Sr-Pd-In compound Sr2Pd2In (space group C2/c) | r2SCAN+rVV10 | net magnetic moment 0.00 μB/atom